Calculated properties

According to DFT (r2SCAN), CsF9O2W2 (P2/c) has a mean Bader basin volume (Cs) of 35.9 Å³, a mean Bader basin volume (W) of 8.8 Å³, a mean Bader basin volume (O) of 18.5 Å³ and a mean Bader basin volume (F) of 15.9 Å³. At the r²SCAN+rVV10 level, BF6In3 (Cmcm) shows a gap slope with pressure of -319 meV/GPa, a calculated gap slope with log volume of 4.68 eV, a calculated least direct gap slope with log volume of 3.83 eV and a hydrostatic bulk modulus of 14.7 GPa.